Simulation summary

Within optB88-vdW, the (100) orthorhombic PtNiGe₂ surface (Pmn2₁, #31) (5.5 Å thick) is found to have a density of states at the Fermi level of 0.648 states/eV per atom.